Computed values

formula	symmetry	system	theory	remark	result
interstitial Cu atom in organosilicate glass (SiCOH) with CH3:Si = 1:1	-	q = +1 e, Fermi level in mid-gap, arithmetic mean over the global-minimum sites of the cells	HSE06 on r2SCAN geometries	not checked against measurements; the glass is a bond-switching model	E_sol (ref. free Cu atom) -1.22 eV
Si₃₂C₁₆O₄₈H₃₂ model of organosilicate glass (SiCOH) in which one bridge in four is CH₂	-	one He atom, lowest-energy site in one cell, centered 2.57 Å from the nearest atom of the pristine glass, shortest contact He–H 2.59 Å	r2SCAN+rVV10	not checked against measurements; the glass is a bond-switching model	E(host + dissolved gas) − E(host) − E(free gas) -0.03 eV; zero-point vibrational energy (ZPVE) correction to the solution energy 0.02 eV
Ta₂N	P3̄1m	Co interstitial	PBEsol on r2SCAN geometries	not checked against measurements	Co defect formation energy (reference: elemental bulk Co) 3.47 eV
copper interstitial in amorphous ZrSiO₄	-	q = +2 e, Fermi level in mid-gap, arithmetic mean over the global-minimum sites of the cells	HSE06 on r2SCAN geometries	not checked against measurements; a learned potential made the glass	E_sol (ref. free Cu atom) -2.69 eV
additional Al atom dissolved in a-SiC:H (42% H)	-	q = +1 e, Fermi level in mid-gap, arithmetic mean over the global-minimum sites of the cells	HSE06 on r2SCAN geometries	not checked against measurements; the glass is a bond-switching model	E_sol (ref. free Al atom) -1.87 eV
Nb	Im3̄m	O trapped at a vacancy, relative to the vacancy-free host, O adjacent to 5 Nb, H₂O as O source and H₂ as by-product	r2SCAN+rVV10 on rescaled r2SCAN geometries	not checked against measurements	energy of solution ΔE_sol (ZPE not included) 0.23 eV; solution energy including r2SCAN zero-point energy 0.00 eV
Ag	Fm-3m	interstitial O, most stable site, O next to 6 Ag, O taken from H2O with release of H2	r²SCAN	this method missed its lab check on heats of solution	energy of solution ΔE_sol (ZPE not included) 2.57 eV; dissolution energy including zero-point vibrational energy 2.32 eV
amorphous Al2O3	-	one Ar atom, at one cell's lowest site, centred 2.3 Å from the nearest atom of the undisturbed glass, closest contact Ar to Al 2.47 Å	r2SCAN on r2SCAN+rVV10 geometries	not checked against measurements; a learned potential made the glass	E(host + dissolved gas) − E(host) − E(free gas) 2.01 eV